Computed values

With rev-vdW-DF2, we obtain for EtCp adsorbed on Rh(100) a q_ads (Bader) of -0.16 e, a ΔΦ upon adsorption (1 adsorbate per 1.16 nm²) of -0.87 eV and a highest-frequency harmonic mode of the adsorbate of 3088 cm-1.

With rev-vdW-DF2, we obtain for Al(N(CH3)2)3 adsorbed on Al-terminated RuAl(100) precovered with 1.9 (EtCp) per nm² (slab cell with a surface area of 1.61 nm²) (remark: the layer rearranges into a higher form than its reference, and a lower one may exist; the layer has a lower arrangement that the search missed; the search may have missed a lower arrangement of the layer) a q_ads (Bader) of -0.49 e, an adsorption-induced work function shift Δφ of -0.04 eV and a highest-frequency harmonic mode of the adsorbate of 3046 cm-1.

Calculations on Mo(CH2CHCH2)Cp(CO)2 adsorbed on Mo(110) precovered with 9.1 O per nm² (1.75 nm² cell) with rev-vdW-DF2 yield a q_ads (Bader) of -2.24 e, an adsorption-induced work function shift Δφ of -0.87 eV and a highest-frequency harmonic mode of the adsorbate of 3156 cm-1.

Calculations on CHF3-adsorbed slab of hydroxylated β-Ga2O3(010) with 5.8 terminal OH and 5.8 bridging OH per nm² (coverage 0.73 × 10¹⁴ cm⁻², molecular state) with r2SCAN+rVV10 yield an adsorbate net charge from Bader analysis of -0.03 e and a vacuum level shift upon adsorption of 0.15 eV.

With r2SCAN+rVV10, we obtain for EtOH adsorbed on β-Si3N4(0001) with 6.0 Si-H and 6.0 NH per nm² (coverage 0.67 × 10¹⁴ cm⁻², molecular state) an adsorbate net charge from Bader analysis of -0.02 e and a vacuum level shift upon adsorption of -0.12 eV.

With rev-vdW-DF2, we obtain for adsorbed Hf(NH3)F2 on Hf/N-terminated HfN(100) (remark: some starts fell apart, so it may be short-lived) a q_ads (Bader) of -0.26 e, a ΔΦ upon adsorption (1 adsorbate per 1.03 nm²) of -0.91 eV and a highest-frequency harmonic mode of the adsorbate of 3439 cm-1.

With r2SCAN+rVV10, we obtain for NO on fluorinated cubic bixbyite In2O3(111) with F_br at 3.4 nm⁻² (coverage 0.56 × 10¹⁴ cm⁻², molecular state) (remark: a self-trapped state could be lower; the gap nearly closes, so it's sensitive to the cell and method; a bond of the surface opens) an adsorbate net charge from Bader analysis of -0.11 e, a vacuum level shift upon adsorption of -0.20 eV and an adsorbate spin magnetic moment from Hirshfeld partitioning (absolute value) of 0.01 μ_B.

With rev-vdW-DF2, we obtain for SiH on Mo3Si(110) with Si termination and an F precoverage of 17.7 per nm² (slab cell with a surface area of 1.35 nm²) (remark: the surface itself rearranges; the layer rearranges into a higher form than its reference, and a lower one may exist; an adsorbed state may be short-lived) a q_ads (Bader) of 0.21 e, an adsorption-induced work function shift Δφ of 0.01 eV and a highest-frequency harmonic mode of the adsorbate of 2184 cm-1.

Calculations on Ni(acac)2 adsorbed on Ni/Si-terminated NiSi(111) precovered with 2.6 N(CH3)2 per nm² (1.54 nm² cell, acac: acetylacetonate) with rev-vdW-DF2 (remark: the layer rearranges into a higher form than its reference, and a lower one may exist; an adsorbed state may be short-lived) yield a q_ads (Bader) of -1.71 e, an adsorption-induced work function shift Δφ of -0.45 eV and a highest-frequency harmonic mode of the adsorbate of 3097 cm-1.

With rev-vdW-DF2, we obtain for RhCl on MnP-type RhSi(011) (axes b < a < c), Si termination, precovered with 15.2 Si per nm² (slab cell with a surface area of 1.58 nm²) (remark: the surface itself rearranges) a q_ads (Bader) of -1.51 e, an adsorption-induced work function shift Δφ of 0.13 eV and a highest-frequency harmonic mode of the adsorbate of 284 cm-1.

With rev-vdW-DF2, we obtain for AlCl3F adsorbed on Al-terminated D023-ZrAl3(110) (remark: some starts fell apart, so it may be short-lived) a q_ads (Bader) of -2.03 e, a ΔΦ upon adsorption (1 adsorbate per 1.47 nm²) of 0.42 eV and a highest-frequency harmonic mode of the adsorbate of 415 cm-1.

Calculations on C2H5* on Cl-precovered Ir(111), 7.8 Cl nm⁻² (slab cell with a surface area of 1.03 nm²) with rev-vdW-DF2 (remark: the layer rearranges into a higher form than its reference, and a lower one may exist; the search may have missed a lower arrangement of the layer) yield a q_ads (Bader) of 0.02 e, an adsorption-induced work function shift Δφ of -0.28 eV and a highest-frequency harmonic mode of the adsorbate of 3061 cm-1.

With rev-vdW-DF2, we obtain for CO-precovered Ru(0001) (9.8 CO per nm²) with adsorbed CH2 (slab cell with a surface area of 1.02 nm²) a q_ads (Bader) of -0.29 e, an adsorption-induced work function shift Δφ of -0.12 eV and a highest-frequency harmonic mode of the adsorbate of 2956 cm-1.

Calculations on phenol adsorbed on bare monoclinic ZrO2(-111) (coverage 0.75 × 10¹⁴ cm⁻², molecular state) with r2SCAN+rVV10 (remark: at best metastable, as a reacted form is lower in r2SCAN+rVV10) yield an adsorbate net charge from Bader analysis of 0.01 e and a vacuum level shift upon adsorption of -0.29 eV.

Calculations on SiH2(NEt2)2 adsorbed on bare In0.5Ga0.5As(110) (coverage 0.51 per nm², intact) with r2SCAN+rVV10 (remark: the alloy is an ordered stand-in) yield an adsorbate net charge from Bader analysis of 0.04 e and a vacuum level shift upon adsorption of -0.76 eV.

Calculations on Al(C2H5)/NiAl(100) (Al-terminated) with rev-vdW-DF2 yield a q_ads (Bader) of 0.27 e, a ΔΦ upon adsorption (1 adsorbate per 1.0 nm²) of 0.16 eV and a highest-frequency harmonic mode of the adsorbate of 2983 cm-1.

With r2SCAN+rVV10, we obtain for C2H6 adsorbate on the clean (0001) surface of titanium (coverage 0.84 × 10¹⁴ cm⁻², molecular state) (remark: the slab's magnetism is unchecked; the slab's magnetism is probably much exaggerated; some Bader basins are ill defined) an adsorbate net charge from Bader analysis of -0.10 e.

With rev-vdW-DF2, we obtain for PF3-precovered (1.7 nm⁻²), Si-terminated NiSi2(111) with adsorbed SiHCl3 (slab cell with a surface area of 1.15 nm²) a q_ads (Bader) of -0.04 e, an adsorption-induced work function shift Δφ of -0.20 eV and a highest-frequency harmonic mode of the adsorbate of 2230 cm-1.

Calculations on SiFI2 adsorbed on Mo/Si-terminated tetragonal MoSi2(110) with rev-vdW-DF2 yield a q_ads (Bader) of -0.47 e, a ΔΦ upon adsorption (1 adsorbate per 1.25 nm²) of 0.40 eV and a highest-frequency harmonic mode of the adsorbate of 807 cm-1.

With rev-vdW-DF2, we obtain for HCl adsorbed on Si-terminated PtSi(011) (axes b < a < c) precovered with 10.1 Si per nm² (1.58 nm² cell) a q_ads (Bader) of -0.12 e, an adsorption-induced work function shift Δφ of 0.20 eV and a highest-frequency harmonic mode of the adsorbate of 2023 cm-1.

With rev-vdW-DF2, we obtain for adsorbed SiH4 on the Si-terminated (111) surface of C54-phase TiSi2 at a CH3 precoverage of 10.3 nm⁻² (slab cell with a surface area of 1.36 nm²) (remark: the surface itself rearranges; the layer has a lower arrangement that the search missed; may include a further rebuilding of the surface) a q_ads (Bader) of 0.00 e, an adsorption-induced work function shift Δφ of -0.02 eV and a highest-frequency harmonic mode of the adsorbate of 2182 cm-1.

With rev-vdW-DF2, we obtain for SiH3Cl on NbSi2(10-12) with Si termination and an I precoverage of 5.2 per nm² (slab cell with a surface area of 1.53 nm²) a q_ads (Bader) of -0.05 e, an adsorption-induced work function shift Δφ of -0.04 eV and a highest-frequency harmonic mode of the adsorbate of 2200 cm-1.

Calculations on adsorbed SiH3Cl on CoSi(100) (mixed Co/Si termination, PF3 precoverage 4.3 nm⁻²) (slab cell with a surface area of 1.17 nm²) with rev-vdW-DF2 (remark: it may split as it lands) yield a q_ads (Bader) of 0.02 e, an adsorption-induced work function shift Δφ of 0.17 eV and a highest-frequency harmonic mode of the adsorbate of 2161 cm-1.

With r2SCAN+rVV10, we obtain for HfI4 adsorbed on Si(111)-(1×1)-H with monolayer H termination of the top Si atoms (coverage 0.87 × 10¹⁴ cm⁻², molecular state) an adsorbate net charge from Bader analysis of 0.02 e and a vacuum level shift upon adsorption of -0.04 eV.